DFT results

formula  space group  system  theory  remark  result
BiInSe₂Te  R3m, #160  two-dimensional crystal, 2 layers  PBE+D3(BJ)  -  average nearest-neighbour interatomic distance 2.850 Å; z_max − z_min of the atomic positions 16.50 Å; average interlayer spacing 9.515 Å
YMnSi (1 0 0)  P4/nmm, #129  9.7 Å film  DFT-PBEsol  -  average nearest-neighbour interatomic distance 2.508 Å; z_max − z_min of the slab's atomic positions 7.780 Å; shortest nearest-neighbor distance 2.308 Å
HfW  Cmmm  (100) surface, 10.0 Å film  DFT-PBE  -  average nearest-neighbour interatomic distance 2.770 Å; z_max − z_min of the slab's atomic positions 8.352 Å; shortest nearest-neighbor distance 2.668 Å
PbSiAs₂  R3m, #160  two-dimensional crystal, 2 layers  PBE+D3(BJ)  -  average nearest-neighbour interatomic distance 2.462 Å; z_max − z_min of the atomic positions 13.63 Å; average interlayer spacing 8.721 Å
Na₂Au₃  -  (100)-oriented slab, about 7 Å thick, with Ni for the outermost Au  DFT-PBE  -  average nearest-neighbour interatomic distance 2.635 Å; z_max − z_min of the atomic positions 4.186 Å; first-neighbor distance from a substitutional site to the film's host atoms 2.493 Å
In3Te2S  -  sheet  DFT-PBEsol  -  average nearest-neighbour interatomic distance 2.626 Å; z_max − z_min of the atomic positions 5.741 Å; cell parameter a 7.126 Å; average distance d_avg from Te to the 3 nearest atoms 2.824 Å; average distance d_avg from S to the 3 nearest atoms 2.527 Å
Sb₂Se₂Te  R3m, #160  two-dimensional crystal, 3 layers  PBE+D3(BJ)  -  average nearest-neighbour interatomic distance 2.904 Å; z_max − z_min of the atomic positions 26.14 Å; average interlayer spacing 9.597 Å
CrMoCN (112̄0)  P3m1, #156  4.2 Å film  DFT-PBE  doubtful  average nearest-neighbour interatomic distance 1.959 Å; z_max − z_min of the slab's atomic positions 2.763 Å; shortest nearest-neighbor distance 1.879 Å
HfTiN₂ (1 1 0)  P4/mmm, #123  6.6 Å film  DFT-PBEsol  -  average nearest-neighbour interatomic distance 2.119 Å; z_max − z_min of the slab's atomic positions 4.547 Å; shortest nearest-neighbor distance 1.991 Å
BaCuRuAs2  I-4m2  (100) surface, 6.2 Å film  DFT-PBE  -  average nearest-neighbour interatomic distance 2.558 Å; z_max − z_min of the slab's atomic positions 4.884 Å; shortest nearest-neighbor distance 2.346 Å
fcc platinum (1 1 1)  -  6.9 Å film  DFT-PBE  -  average nearest-neighbour interatomic distance 2.805 Å; z_max − z_min of the slab's atomic positions 4.619 Å; shortest nearest-neighbor distance 2.805 Å
Ba₂AgSb (1 1 0)  Fm3̄m, #225  14.8 Å film  DFT-PBE  -  average nearest-neighbour interatomic distance 3.551 Å; z_max − z_min of the slab's atomic positions 11.71 Å; shortest nearest-neighbor distance 3.498 Å
MgZnO₂ (0 1 0)  Cm, #8  4.9 Å film  DFT-PBEsol  -  average nearest-neighbour interatomic distance 1.901 Å; z_max − z_min of the slab's atomic positions 3.277 Å; shortest nearest-neighbor distance 1.852 Å
BiTaSe₄  P2/m, #10  two-dimensional crystal, 1 layer  PBE+D3(BJ)  -  average nearest-neighbour interatomic distance 2.642 Å; z_max − z_min of the atomic positions 3.228 Å; cell parameter a 3.751 Å; b-axis lattice constant 6.940 Å
Nb₃Mo₄ (1 1 0)  C2/m, #12  9.2 Å film  DFT-PBE  -  average nearest-neighbour interatomic distance 2.625 Å; z_max − z_min of the slab's atomic positions 8.292 Å; shortest nearest-neighbor distance 2.501 Å
In₃GaS₄  Cm, #8  two-dimensional crystal, 2 layers  PBE+D3(BJ)  -  average nearest-neighbour interatomic distance 2.459 Å; z_max − z_min of the atomic positions 13.16 Å; average interlayer spacing 7.988 Å